Calculated properties

[r2SCAN+rVV10//rev-vdW-DF2] reaction iPr-amd* → CH3CH(CH2)NC(CH3)NCH(CH3)CH3* + H* on Al-terminated θ-CuAl2(001), iPr-amd: N,N'-diisopropylacetamidinate (remark: not checked against measurements): ΔE_rxn (species adsorbed separately) = 0.30 eV
[ωB97M-V/SMD//B3LYP-D4] the aqueous cleavage of the Ge-O bond of GeCl2(OH)-OGeH3 (a cluster model of GeO2) by HF with H3O⁺, 3 further explicit waters, etchant at 1 mol/L, its parts already together, associative path (remark: this method missed its lab check; no saddle was found, so a constrained structure stands in for it): free energy of the third transition state (Ge-O bond breaking) with respect to the isolated reactants at 25 °C = 26.6 kJ mol⁻¹
[r2SCAN+rVV10] pseudomorphic Ni/Al(111): ε∥ vs. own fcc (111) (+ tensile, − compressive) = 15.1 %
[PBE0-D3(BJ)] gas-phase reaction GeCl3(OH) → GeCl3 + OH: d_reactant(Ge-O), leaving ligand = 1.742 Å, total Wiberg-Mayer bond order to the dissociating ligand = 0.82, relaxed force constant of the cleaved bond, before cleavage = 434 N/m, Bader charge of the leaving ligand in the reactant = -0.58 e, bond snapping energy (electronic, unrelaxed fragments) = 403 kJ mol⁻¹
[transition-state theory on optB88-vdW//r2SCAN+rVV10] bare Cu(111) surface, Si2Cl6 adsorbed on a full inhibitor layer of butanethiol (bound by BuSH → C4H9S* + ½ H2; 6.1 per nm²), less one molecule per cell,, 1.48 nm² cell (remark: not checked against measurements; with estimated vibrations): decadic logarithm of the molecular desorption rate constant in s⁻¹ at 250 °C = 10.4, decadic logarithm of the molecular desorption rate constant in s⁻¹ at 400 °C = 11.9, decadic logarithm of the molecular desorption rate constant in s⁻¹ at 550 °C = 12.8
[rev-vdW-DF2] outward diffusion of F at the stepped Mo(321) surface, 1.8 F atoms/nm², from its most stable site 2.15 to 4.3 Å deep to that up to 2.15 Å deep (remark: not checked against measurements): overall classical barrier height (ZPE excluded) = 0.25 eV, ZPE(TS) − ZPE(IS) = -0.03 eV, rate prefactor ν at 300 °C = 7.9e+12 s⁻¹
[PBE0-D3(BJ)] gas-phase reaction GaH3 + H2S → GaH2(SH) + H2 (remark: not checked against measurements; the barrier from the reactants' complex may be much higher): one-step enthalpic barrier at 298 K, measured from the isolated reactants = 13.6 kJ mol⁻¹, activation entropy at 298 K and 1 bar for a single step, relative to separated reactants = -129 J/(mol K)
[r2SCAN] Si dangling bond back-bonded to three O atoms near the interface of SiO₂ on Si₀.₅Ge₀.₅(001) strained to Si, 3.6 Å into the amorphous SiO2 from interface 2, total charge 0, reaction: Si• + H2O → Si-OH + H (remark: one path at one site in one model; an end point may not be fully relaxed; the path dips below its start; only H's modes are counted; not checked against measurements): forward-barrier shift from zero-point motion with hydrogen = -0.271 eV, ZPE correction to Ea,fwd with D in place of H = -0.192 eV, zero-point energy correction to the reverse barrier for hydrogen = 0.003 eV, ΔE_ZPE,rev (D) = 0.002 eV, ΔZPE of reaction for H = -0.274 eV, ZPE correction to the reaction energy (D) = -0.194 eV
[LAK with a full core hole on r2SCAN geometries] amorphous InGaZnO₄ generated with a cooling rate of 270 K/ps, O atom (neighbours Zn at 1.92 Å (which has 4 O), Zn at 1.95 Å (4 O), In at 2.16 Å (5 O), In at 2.60 Å (5 O)), defect-free, quenched sample 4, rearranged to a lower form, 1 eV broadening, energy scale calibrated to ZnO's measured peak (remark: such values missed their lab check; a learned potential made the glass): oxygen K-edge XAS onset (0.25 Mb cross-section threshold) = 531.32 eV, E_centroid (O K-edge XAS, 528–548 eV) = 538.44 eV, 1st peak energy in O K-XANES (of 3 peaks) = 533.3 eV, O K-edge NEXAFS peak energy (2nd peak out of 3) = 537.2 eV, energy position of peak 3 of 3 in the O K-edge absorption spectrum = 545.5 eV
[optB88-vdW//rev-vdW-DF2] the reaction N(CH3)2* → CH3NCH2* + H* on Al-terminated Al3Ti(110) (remark: not checked against measurements): ΔE_rxn (species adsorbed separately) = 0.82 eV
[PBEsol] Al₃Sc(111)/O/Al₃Sc(111) contact (L1_2 leads, 8.1 O atoms/nm²), listed from the bottom up, close-packed rows parallel, the two leads aligned (remark: the same calculation in r2SCAN missed its lab check; an idealized interface; a lower structure may exist): lowest work of separation over all cuts = 1.49 J/m2
[r2SCAN on HSE06 geometries] α-quartz silica, arsenic-for-silicon substitution adjacent to the fluorine interstitial, charge -1, spin 1/2, about C1 symmetry, nucleus: As with 4 O at 1.77 to 1.86 Å and 1 F at 1.84 Å, part of the defect and with the most spin (remark: this charge is never the stable one; the isotropic part lacks core polarization; in a test radical the isotropic part was over 25% off the all-electron value): ⁷⁵As isotropic hfcc = 4658 MHz, axial hyperfine interaction parameter b for ⁷⁵As (where A∥ = a + 2b) = 93.7 MHz
[scalar-relativistic Hartree-Fock] isolated neutral Li–Si diatomic system, lowest electronic state found, classical scattering by the repulsive part of the potential, by centre-of-mass energy (remark: not checked against measurements): momentum-transfer cross section at 100 eV = 1.38 Å², momentum-transfer cross section at 300 eV = 0.656 Å², momentum-transfer cross section at 1000 eV = 0.220 Å², momentum-transfer cross section at 3000 eV = 0.0660 Å²
[HSE06 ΔSCF on r2SCAN+rVV10 geometries] hydroxylated monoclinic HfO₂ (-111) facet with 2.3 terminal OH and 2.3 μ-OH groups per nm², surface Hf atom (bonded to 6 O, and to N of the adsorbate; 1.6 Å below the adsorbate-free surface's top heavy atom) beside intact adsorbed pyridine, coverage 0.76 per nm² (remark: its lab check passed, but had no case like this; less sure for a transition metal in a compound): binding energy offset of the hafnium 4f7/2 photoemission peak from the substrate's own peak = 0.22 eV
[transition-state theory on r2SCAN+rVV10] bare W(110) surface, (cyclopentadienyl)tris(dimethylamido)hafnium adsorbed on a full inhibitor layer of bis(dimethylamino)dimethylsilane (bound by SiMe2(NMe2)2 → SiC4H12N* + C2H6N*; 1.3 per nm²), less one molecule per cell,, 1.48 nm² cell (remark: not checked against measurements; with estimated vibrations): activation energy of non-dissociative desorption at 250 °C (Arrhenius) = 2.26 eV, log10 of the attempt frequency for molecular desorption in s⁻¹ at 250 °C = 24.0, decadic logarithm of the molecular desorption rate constant in s⁻¹ at 150 °C = -3.0, decadic logarithm of the molecular desorption rate constant in s⁻¹ at 250 °C = 2.2, decadic logarithm of the molecular desorption rate constant in s⁻¹ at 350 °C = 5.7
[r2SCAN+rVV10 + harmonic transition-state theory on rescaled r2SCAN geometries and vibrations] rhodium in Fm-3m, migration of the oxygen interstitial, under 1 bar of O2, as if the solution stayed dilute and no compound formed (remark: the same calculation in r2SCAN missed its lab check on diffusivities): log₁₀ of the permeability Φ (atoms m⁻¹ s⁻¹) at 100 °C = -17.5, log₁₀ of the permeability Φ (atoms m⁻¹ s⁻¹) at 400 °C = -1.7, log₁₀ of the permeability Φ (atoms m⁻¹ s⁻¹) at 800 °C = 5.7
[r2SCAN-D4//ωB97X-D3(BJ)] gas-phase reaction Hf(CH3O)(MeCp)2(CH3) + cyclo[NHSiH2NHSiH2] → Hf(cyclo[NSiH2NHSiH2])(CH3O)(MeCp)(CH3) + MeCpH, second reactant: a molecular model of a silazane ring of two Si; surface modeled: silicon nitride; MeCpH: 1-methylcyclopentadiene (remark: not checked against measurements; a structure keeps a stray imaginary mode): ΔH‡ (298 K, singlet path, vs. separated reactants) = 92.1 kJ mol⁻¹
[LDA] perovskite-type SrHfO₃ incorporating 1 Al on the Hf sublattice and 1 H in the interstices per 8 formula units, lowest arrangement found, stress-free, space group P1, pseudocubic axes a ≤ b ≤ c (remark: not checked against measurements): lattice parameter a = 3.979 Å, cell length b = 4.000 Å, length of lattice vector c = 4.043 Å, V/f.u. = 64.34 Å3, mean metal–anion–metal bridging angle between octahedra = 159.1 °, max. cell-angle deviation from 90° = 0.2 °
[PBEsol] In and Y co-doped wurtzite AlN (4.17% and 4.17% of cation sites, respectively), stress-free, one quasi-random Al44In2Y2N48 cell (remark: the same calculation in r2SCAN+rVV10 missed its lab check): optical dielectric constant normal to the c-axis = 4.81, out-of-plane optical dielectric constant (parallel to c) = 5.02
[r2SCAN+rVV10] 180°-twisted SnSe₂ bilayer with AbC AcB stacking, under a vertical pressure of 8 GPa, sites lettered from the bottom, anions in capitals (remark: not checked against measurements): E_VBM relative to the top-surface vacuum level, at k = Γ + 0.39(K − Γ) = -5.989 eV, layer-projected weight of the valence band maximum (VBM) on layer 1 from the bottom = 51 %, layer-projected weight of the valence band maximum (VBM) on layer 2 from the bottom = 49 %, energy of the conduction band bottom at M with the top-side vacuum level set to zero = -5.243 eV, fraction of the CBM probability density in layer 1 from the bottom = 28 %, fraction of the CBM probability density in layer 2 from the bottom = 72 %
[PBE0-D3(BJ)] the gas-phase reaction YCp2Cl → YCp2 + Cl: d_reactant(Y-Cl), leaving ligand = 2.498 Å, total Wiberg-Mayer bond order to the dissociating ligand = 0.84, relaxed force constant of the cleaved bond, before cleavage = 153 N/m, Bader charge of the leaving ligand in the reactant = -0.77 e, bond snapping energy (electronic, unrelaxed fragments) = 537 kJ mol⁻¹
[PBEsol] tetragonal (P42/nmc) Hf0.5Zr0.5O2 with P on 12.5% of the cation sites and compensating vacancies on 3.12% of the cation sites, stress-free, one quasi-random Zr14Hf13P4O64 cell (remark: not checked against measurements; the tetragonal cell is distorted, and is tetragonal only on average): average high-frequency dielectric constant ε∞ = 4.95
[r2SCAN+rVV10//rev-vdW-DF2] reaction Co(tmeda)Cl* + Al(CH3)3Cl* → Co(tmeda)(CH3)Cl* + Al(CH3)2Cl* on Al/Co-terminated CoAl(110), tmeda: tetramethylethylenediamine (remark: the same calculation in rev-vdW-DF2 missed its lab check; the energy of spin polarization is rev-vdW-DF2's; may be too high, as its change with spin is borrowed; a lower minimum lies just before the saddle; only an estimate, as no saddle converged; the slab's lower magnetic state isn't used): activation barrier from reactants adsorbed at infinite separation = 0.59 eV
[rev-vdW-DF2] fluorinated rutile TiO2(110), with 5.2 terminal F and 5.2 bridging F per nm², band of the Ti-F stretch of F bonded to Ti (mixed with the motion of the slab's own bonds; one mode per cell), 1.1 nm² cell (remark: such values missed their lab check in r2SCAN+rVV10; one of several forms of this termination): harmonic vibrational frequency = 744 cm⁻¹